Computed values

trigonal Ga$_{3}$InSe$_{3}$S (#156), Ga-site Cd (site 1 of 3), 16.7% Cd substitution by PBE+D3(BJ) → lattice parameter a 3.812 Å, unit cell dimension c 15.87 Å, doped-site bond distance d$_{avg}$, averaged over the 4 nearest neighbours 2.612 Å, atomic volume change ΔΩ/Ω$_{0}$ 0.704 %
Sc3Pb (I4/mmm) by PBEsol → lattice parameter a 4.317 Å, unit cell dimension c 9.771 Å, density 6.239 g/cm³, ⟨d$_{NN}$⟩ 3.053 Å, minimum distance between any two atoms 3.053 Å
trigonal Al$_{5}$GaAs$_{6}$ (#156), Ga-site Cd, 1 in every 4 substituted by PBEsol → lattice parameter a 4.013 Å, unit cell dimension c 19.89 Å, doped-site bond distance d$_{avg}$, averaged over the 4 nearest neighbours 2.578 Å, atomic volume change ΔΩ/Ω$_{0}$ 0.631 %
FeCoSi4 (R-3m) by PBE → lattice parameter a 3.802 Å, unit cell dimension c 18.59 Å, density 4.861 g/cm³, ⟨d$_{NN}$⟩ 2.326 Å, minimum distance between any two atoms 2.326 Å
hexagonal RbC$_{8}$ (#191) by PBE → lattice parameter a 4.971 Å, unit cell dimension c 5.794 Å
monoclinic ordered GaP$_{0.8}$As$_{0.2}$ (#8) by PBEsol → lattice parameter a 12.85 Å, b 3.879 Å, unit cell dimension c 9.492 Å, density 4.416 g/cm³, ⟨d$_{NN}$⟩ 2.362 Å, cell angle beta (conventional cell) 119.5 deg
4H-ZnS (#186), ε$_{biaxial}$ = +0.5%, strain plane (0001) by LDA → lattice parameter a 3.766 Å, unit cell dimension c 12.16 Å [lab value: unstrained ZnS (4H, P63mc): a = 3.814, c = 12.46 Å]
2H-InAs by PBE → lattice parameter a 4.366 Å, unit cell dimension c 7.173 Å, density 5.321 g/cm³, ⟨d$_{NN}$⟩ 2.677 Å, minimum distance between any two atoms 2.677 Å [lab value: a = 4.274 Å (wurtzite); InAs (sphalerite, F-43m): density 5.66 g/cm³]
antiperovskite MgCNi$_{3}$, C-site B, 1 in every 8 substituted by PBEsol → lattice parameter a 3.780 Å, doped-site bond distance d$_{avg}$, averaged over the 6 nearest neighbours 1.924 Å, atomic volume change ΔΩ/Ω$_{0}$ 0.564 %
trigonal GeBi$_{4}$Te$_{7}$ (#164), Bi-site Pb (site 2 of 2), 1 in every 12 substituted by r²SCAN+rVV10 → lattice parameter a 4.354 Å, unit cell dimension c 24.19 Å, doped-site bond distance d$_{avg}$, averaged over the 6 nearest neighbours 3.211 Å, atomic volume change ΔΩ/Ω$_{0}$ -0.599 %
Hf3ZrO8 (Pmm2) by LDA → lattice parameter a 3.542 Å, b 7.083 Å, unit cell dimension c 5.089 Å
cubic BaZrO3 (Pm-3m) by PBE → lattice parameter a 4.230 Å, density 6.067 g/cm³, ⟨d$_{NN}$⟩ 2.290 Å, average nearest-neighbor distance around Zr (CN = 6) 2.115 Å [lab value: a = 4.191 Å (cubic), density 6.26 g/cm³ (cubic, theoretical density)]
trigonal ordered In$_{0.25}$Ga$_{0.75}$N (#156), Ga-site Al (site 3 of 3), 1 in every 12 substituted by PBE → lattice parameter a 3.296 Å, unit cell dimension c 10.80 Å, doped-site bond distance d$_{avg}$, averaged over the 4 nearest neighbours 1.944 Å, atomic volume change ΔΩ/Ω$_{0}$ -0.573 %
cubic TiSiO$_{4}$ (#216), Si-site Al, 12.5% Al substitution by PBE → lattice parameter a 7.987 Å, doped-site bond distance d$_{avg}$, averaged over the 4 nearest neighbours 1.748 Å, atomic volume change ΔΩ/Ω$_{0}$ 1.383 %
C14 Laves phase Zn$_{2}$Mg, Mg-site Li, 25% Li substitution by r2SCAN → lattice parameter a 5.107 Å, unit cell dimension c 8.402 Å, doped-site bond distance d$_{avg}$, averaged over the 16 nearest neighbours 3.022 Å, atomic volume change ΔΩ/Ω$_{0}$ -1.401 %
trigonal ordered GaTe$_{0.5}$Se$_{0.5}$ (#156), Se-site As (site 2 of 4), 8.33% As substitution by PBE+D3(BJ) → lattice parameter a 3.942 Å, unit cell dimension c 32.19 Å, doped-site bond distance d$_{avg}$, averaged over the 3 nearest neighbours 2.461 Å, atomic volume change ΔΩ/Ω$_{0}$ -0.768 %
trigonal ordered MoSe$_{1.5}$Te$_{0.5}$ (#156) by PBE+D3(BJ) → lattice parameter a 3.332 Å, unit cell dimension c 12.97 Å
CuInO2 (C2/m), Cd substituting for Cu, under +0.75% of biaxial strain in the (11-20) plane, 1 in 9 by PBEsol → lattice parameter a 5.774 Å, b 3.316 Å, unit cell dimension c 6.107 Å, doped-site bond distance d$_{avg}$, averaged over the 2 nearest neighbours 2.106 Å, atomic volume change ΔΩ/Ω$_{0}$ 0.998 %
SbRhS4, Bi substituting for S (next to 3 Rh) in a sheet, 12.5% Bi by PBEsol → lattice parameter a 3.580 Å, b 12.73 Å, thickness t measured between outermost atomic centres 3.437 Å, doped-site bond distance d$_{avg}$, averaged over the 3 nearest neighbours 2.806 Å, per-atom area change ΔA/A$_{0}$ 3.185 %
rhombohedral SnGeSeTe (#160) by PBE → lattice parameter a 4.240 Å, unit cell dimension c 21.71 Å, density 5.864 g/cm³, ⟨d$_{NN}$⟩ 2.865 Å, minimum distance between any two atoms 2.862 Å
monoclinic Al$_{2}$Ga$_{4}$As$_{5}$N (#6), Ga-site Ge (site 2 of 4), 1 in every 8 substituted by r2SCAN → lattice parameter a 6.702 Å, b 3.872 Å, unit cell dimension c 9.435 Å, doped-site bond distance d$_{avg}$, averaged over the 4 nearest neighbours 2.427 Å, atomic volume change ΔΩ/Ω$_{0}$ 0.464 %
triclinic Sn$_{3}$PtP$_{2}$ (#1), P-site Ge (site 1 of 4), 8.33% Ge substitution by r2SCAN → lattice parameter a 5.432 Å, b 6.088 Å, unit cell dimension c 8.901 Å, doped-site bond distance d$_{avg}$, averaged over the 4 nearest neighbours 2.591 Å, atomic volume change ΔΩ/Ω$_{0}$ 0.517 %
trigonal Si$_{6}$Ge$_{5}$Sn (#156) by PBE → lattice parameter a 4.020 Å, unit cell dimension c 19.72 Å
ZrSn2S5Se (P3m1), As substituting for S (site 2 of 5), 2.86% As by PBE+D3(BJ) → lattice parameter a 3.697 Å, unit cell dimension c 17.34 Å, doped-site bond distance d$_{avg}$, averaged over the 3 nearest neighbours 2.676 Å, atomic volume change ΔΩ/Ω$_{0}$ -0.031 %